DFT results

[PET-OMat-S (machine-learned potential)] FeMnAs (P4/nmm, #129), +1.5% equibiaxial strain in (001): E_strained − E_unstrained = 3.058 meV atom⁻¹, average in-plane stress (σxx + σyy)/2 (tensile > 0) = 2.431 GPa